DFT results

Calculations on monoclinic HfTi₄Mn in No. 12 with r2SCAN yield a ρ × λ (worst axis) of 23.5 ×10⁻¹⁶ Ω m².

With r2SCAN, we obtain for BaSrSnGe in Amm2 a ρ × λ (worst axis) of 87.8 ×10⁻¹⁶ Ω m².

With r2SCAN, we obtain for tetragonal TiTaPt₆ in No. 123 a ρ × λ (worst axis) of 19.1 ×10⁻¹⁶ Ω m².

Calculations on ZrTi2Ni3PdAs4 in Pm with r2SCAN yield a ρ × λ (worst axis) of 126 ×10⁻¹⁶ Ω m².

With r2SCAN, we obtain for rhombohedral Ta₂CrCo₃ in No. 166 a ρ × λ (worst axis) of 17.5 ×10⁻¹⁶ Ω m² and a current spin polarization of 26 %.

With r2SCAN, we obtain for orthorhombic V₂Ga in No. 62 a ρ × λ (worst axis) of 30.9 ×10⁻¹⁶ Ω m² and a current spin polarization of -6 %.

Calculations on orthorhombic NaPd₂PtSi₂ in No. 44 with r2SCAN yield a ρ × λ (worst axis) of 28.9 ×10⁻¹⁶ Ω m².

With r2SCAN, we obtain for tetragonal NbNi₉Ga₂ in No. 123 a ρ × λ (worst axis) of 33.3 ×10⁻¹⁶ Ω m² and a current spin polarization of 5 %.

Calculations on orthorhombic Ba₂MgBi₃ in No. 62 with r2SCAN+rVV10 yield a ρ × λ (worst axis) of 220 ×10⁻¹⁶ Ω m².

Calculations on rhombohedral La₂PtS in No. 166 with r2SCAN+rVV10 yield a ρ × λ (worst axis) of 50.4 ×10⁻¹⁶ Ω m².

With r2SCAN, we obtain for monoclinic Sr₃Zn₄Ge₂ in No. 12 a ρ × λ (worst axis) of 38.0 ×10⁻¹⁶ Ω m².

Calculations on tetragonal Li₂TiTaIr₂Ga₂ in No. 115 with r2SCAN yield a ρ × λ (worst axis) of 13.9 ×10⁻¹⁶ Ω m².

Calculations on orthorhombic VRh₂Pt₃ in No. 70 with r2SCAN yield a ρ × λ (worst axis) of 12.7 ×10⁻¹⁶ Ω m² and a current spin polarization of 15 %.

Calculations on monoclinic V₆NS₂ in No. 12 with r2SCAN yield a ρ × λ (worst axis) of 18.6 ×10⁻¹⁶ Ω m².

With r2SCAN, we obtain for orthorhombic Sc₂FeRhGa₄ in No. 38 a ρ × λ (worst axis) of 37.0 ×10⁻¹⁶ Ω m².

With r2SCAN, we obtain for trigonal YMgPt₂Al₂ in No. 164 a ρ × λ (worst axis) of 12.0 ×10⁻¹⁶ Ω m².

With r2SCAN, we obtain for BaLaCo4P4 in P4/mmm a ρ × λ (worst axis) of 104 ×10⁻¹⁶ Ω m².

With r2SCAN, we obtain for hexagonal Ta₃SiC₂ in No. 194 a ρ × λ (worst axis) of 11.7 ×10⁻¹⁶ Ω m².

With r2SCAN, we obtain for hexagonal Zr₅In in No. 189 a ρ × λ (worst axis) of 24.8 ×10⁻¹⁶ Ω m².

Calculations on AgPdSbTe3 in Pnma with r2SCAN+rVV10 yield a ρ × λ (worst axis) of 134 ×10⁻¹⁶ Ω m².

With r2SCAN, we obtain for tetragonal Ti₂NbRh₃ in No. 123 a ρ × λ (worst axis) of 13.9 ×10⁻¹⁶ Ω m².

With r2SCAN+rVV10, we obtain for rhombohedral Y₂MnCo in No. 160 a ρ × λ (worst axis) of 72.3 ×10⁻¹⁶ Ω m².

Calculations on hexagonal La₂Pt₇Ga₁₂ in No. 174 with r2SCAN yield a ρ × λ (worst axis) of 61.0 ×10⁻¹⁶ Ω m².

With r2SCAN, we obtain for orthorhombic Fe₅Ir in No. 65 a ρ × λ (worst axis) of 16.7 ×10⁻¹⁶ Ω m² and a current spin polarization of 38 %.

With r2SCAN, we obtain for tetragonal Fe₄CoAl in No. 123 a ρ × λ (worst axis) of 11.8 ×10⁻¹⁶ Ω m² and a current spin polarization of 74 %.

Calculations on tetragonal Ba₂Ag₄Zn₃Ga in No. 115 with r2SCAN yield a ρ × λ (worst axis) of 25.5 ×10⁻¹⁶ Ω m².

Calculations on monoclinic Lu₂Mo₂C₃ in No. 12 with r2SCAN yield a ρ × λ (worst axis) of 48.7 ×10⁻¹⁶ Ω m².

With r2SCAN, we obtain for HfNiCu in Cmmm a ρ × λ (worst axis) of 19.4 ×10⁻¹⁶ Ω m².

Calculations on Mn3O2F4 in P21/c with r2SCAN+U yield a ρ × λ (worst axis) of 730 ×10⁻¹⁶ Ω m² and a current spin polarization of 100 %.

Calculations on La4As3Se in I4/mmm with r2SCAN+rVV10 yield a ρ × λ (worst axis) of 35.3 ×10⁻¹⁶ Ω m².

Calculations on hexagonal Y₃Mg₃PdPtCu in No. 174 with r2SCAN yield a ρ × λ (worst axis) of 26.7 ×10⁻¹⁶ Ω m².

Calculations on monoclinic La₃Ru₂Sn₃ in No. 12 with r2SCAN yield a ρ × λ (worst axis) of 30.6 ×10⁻¹⁶ Ω m².